| crystal | system | method | remark | isotropic ⁹¹Zr hyperfine coupling a [MHz] |
|---|---|---|---|---|
| monoclinic zirconia | Si on the Zr site adjacent to Si on the Zr site, charge -1, spin 1/2, about C1 symmetry, nucleus: Zr with 7 O at 2.07 to 2.26 Å, 3.37 Å from the atom with the most spin | r²SCAN on HSE06 geometries | hardly checked against measurements for such a metal; this charge is never the stable one; much of the isotropic part may be the PAW potential's error; the isotropic part is numerically unsure by about 3 MHz; the orbital term is left out, and may be large; the isotropic part lacks core polarization; in a test radical the isotropic part was over 25% off the all-electron value | 18.7 |